DFT results

| Compound | Space group | Case | Functional | Isotropic component of the boron-11 hyperfine interaction [MHz] | A_dip(¹¹B) (A∥ = A_iso + 2A_dip) [MHz] | e²qQ/h for ¹¹B [MHz] | N↑ − N↓ in the atom's Voronoi cell [electrons] |
|---|---|---|---|---|---|---|---|
| h-BN | P63/mmc | Si on B's site next to a vacancy of B, at the measured lattice, charge -3, spin 1/2, about C1 symmetry, nucleus: B with 4 N at 1.54 to 1.57 Å, 2.94 Å from the atom with the most spin | PBEsol on HSE06 geometries | 24.9 | 3.08 | 0.28 | 0.025 |